Calculations on cleavage of iodine from surface-bound SiF2I2, with SiF2I and I both staying adsorbed, on C54-TiSi2(111) terminated by silicon with harmonic transition-state theory on r²SCAN+rVV10//rev-vdW-DF2 (remark: the same calculation in rev-vdW-DF2 missed its lab check on barriers) yield a log10 of the forward rate constant in s⁻¹ (200 °C) of 10.0, a log10 of the forward rate constant in s⁻¹ (300 °C) of 10.5, a log10 of the forward rate constant in s⁻¹ (400 °C) of 10.8, a log10 of the backward rate constant in s⁻¹ (300 °C, per site at unit coverages) of 1.1 and a log10 of the reaction probability per collision from the gas (300 °C) of -2.8.

With r²SCAN-D4//ωB97X-D3(BJ), we obtain for the gas-phase dissociative electron attachment e⁻ + Ti(vinyl)(OMe)3 → Ti(OMe)3 + C2H3⁻ (remark: not checked against measurements) a thermochemical threshold energy at 0 K of 2.31 eV.

With r2SCAN meta-GGA, we obtain for Pd on the Ga site in Ga1 N1 (total magnetization (μB): 3 for q = 0, 2 for q = -1) (remark: this method missed its lab check) a transition level above valence band (0/-1) of 1.66 eV and a transition level below conduction band (0/-1) of 0.70 eV.

With r²SCAN+rVV10, we obtain for CF4/H(1 ML, fcc)/Ru(0001) (undissociated, 0.99 molecules/nm²) a net Bader charge on the adsorbate of -0.03 e and a work function change on adsorption of -0.06 eV.

With r2SCAN meta-GGA, we obtain for Ge (Fd-3m) with Si on 0.781% of the Ge sites (3.4×10²⁰ cm⁻³) (periodic array of neutral dopants, at the undoped r2SCAN lattice, no spin-orbit coupling, conduction band edge taken at L) (remark: not checked against measurements) a shift of the valence band edge on doping (aligned at the host's cores) of -0.005 eV, a spectral weight kept by the valence band edge of 100 %, a share of the valence band edge on Si of 0.5 %, a shift of the conduction band edge on doping (aligned at the host's cores) of 0.001 eV, a spectral weight kept by the conduction band edge of 100 % and a share of the conduction band edge on Si of 0.7 %.

With optB88-vdW//rev-vdW-DF2, we obtain for the elementary step *BO → *B + *O on Ir(211) (remark: not checked against measurements) a reaction energy (each species adsorbed separately) of 0.31 eV.

Calculations on the gas-phase dissociation Te(iPr)F⁻ → TeF⁻ + iPr with ωB97M-V//ωB97X-D3(BJ) (remark: not checked against measurements) yield a dissociation energy at 0 K of 1.00 eV.

Calculations on the reaction Ni(CH3N(CH2)CH2CH(CH3)O)* → Ni* + CH3N(CH2)CH2CH(CH3)O* on Ni-terminated δ-Ni2Si(100) (axes b < a < c) with rev-vdW-DF2 (remark: this method puts whole depositions too far uphill) yield a reaction energy (each species adsorbed separately) of -0.24 eV.

With RPBE on r²SCAN geometries, we obtain for W on Si's site in CoSi2 [Fm-3m] (remark: not checked against measurements) a solution energy (against bulk W and bulk Si) of 0.87 eV.

With PBEsol ΔSCF on r²SCAN+rVV10 geometries, we obtain for a surface Mo atom (bonded to O and 10 Mo, and to O of the adsorbate; 1.1 Å below the adsorbate-free surface's top heavy atom) beside intact adsorbed acetylacetone (enol) on p(2×1)-O/Mo(110) (0.5 ML, threefold hollow) (adsorbed at an areal density of 0.89/nm²) (remark: its lab check passed, but had no case like this; at best metastable, as a reacted form is lower) a core-level Mo 3d5/2 binding energy (from the Fermi level, calibrated to one measured line) of 228.20 eV and a core-level Mo 3d5/2 binding-energy shift (relative to the substrate's own line) of 0.31 eV.

Calculations on the reaction O-H* + AlMe2(OiPr) → O-AlMe2* + iPrOH (AlMe2(OiPr) = isopropoxodimethylaluminium) on Cu2O(100) slab with 5.6 bridge-bonded OH per nm² (native Cu oxide model) (A = 1.43 nm², P = 10 Pa) with transition-state theory on HSE06-D3(BJ)//r²SCAN+rVV10 (remark: r2SCAN+rVV10 missed its lab check on sticking probabilities) yield a log10 of the reverse rate constant in s⁻¹ (250 °C) of 6.8 and a log10 of the reaction probability per collision (250 °C) of 0.0.

With transition-state theory on HSE06-D3(BJ)//r²SCAN+rVV10, we obtain for the reaction C5H7O2* + H2O → Hacac + OH* at a full inhibitor layer of acetylacetone (enol) (bound by Hacac + OH* → C5H7O2* + H2O; 2.0 per nm²) on amorphous TiO2 with 4.1 OH per 100 Å² of surface (A = 1.46 nm², P = 10 Pa) (remark: r2SCAN+rVV10 missed its lab check on layers' densities and losses; one patch of a glass that a learned potential made) a Arrhenius activation energy of the reaction from the adsorbed state (250 °C) of 0.69 eV, a log10 of the rate constant of the reaction from the adsorbed state in s⁻¹ (250 °C) of 5.5, a log10 of the reverse rate constant in s⁻¹ (250 °C) of 11.7, a Arrhenius activation energy of desorption of the gaseous product (250 °C) of 0.74 eV, a log10 of the rate constant of desorption of the gaseous product in s⁻¹ (250 °C) of 11.2 and a log10 of the reaction probability per collision (250 °C) of -5.6.